| compound | space group | case | functional | ionization potential [eV] |
|---|---|---|---|---|
| SrGeV₂O₈(100) surface | C2/m | t_film = 8.4 Å | HSE06 hybrid DFT | 7.4 |
| Na₃LiWO₅(001) surface | P-1 | t_film = 14.1 Å | r2SCAN meta-GGA | 5.0 |
| Ca₂ZrO₄(010) surface | Pbam | t_film = 9.8 Å | r2SCAN meta-GGA | 5.2 |
| CsPdBr₃(010) surface | C2/m | t_film = 5.4 Å | rev-vdW-DF2 | 6.2 |
| SrCaZn2Si2 | P-3m1 | (11-20) surface, 4.2 Å film | HSE06 hybrid DFT | 3.0 |
| Ca2AlTaO6 | P21/c | (010) surface, 8.1 Å film | r2SCAN+rVV10 | 6.2 |
| CoAlCl₆ | - | two-dimensional crystal | r2SCAN+rVV10 | 7.5 |
| Cd₃S₂Te(10-10) surface | P6₃mc | t_film = 7.4 Å | DFT-LDA | 5.4 |
| Li₂CaAg₂As₂(10-11) surface | R-3m | t_film = 7.5 Å | r2SCAN meta-GGA | 3.5 |
| Cs₂SnBrI₃(100) surface | Immm | t_film = 8.6 Å | GGA-PBEsol | 4.5 |
| Cs₂InBiI₆(10-10) surface | R-3 | t_film = 7.7 Å | HSE06 hybrid DFT | 5.9 |
| InAl₂P₂As(10-10) surface | P6₃mc | t_film = 3.5 Å | PBEsol+D3 | 5.1 |
| BaZnO₂(100) surface | Pna2₁ | t_film = 15.8 Å | HSE06 hybrid DFT | 3.6 |
| AuAsTe | Pca21 | sheet, 1 layer | optB88-vdW | 4.8 |
| RbScHgBr₆(11-20) surface | P312 | t_film = 10.6 Å | HSEsol | 7.7 |
| Li₄UO₅(110) surface | I4/m | t_film = 14.2 Å | GGA-PBEsol | 5.4 |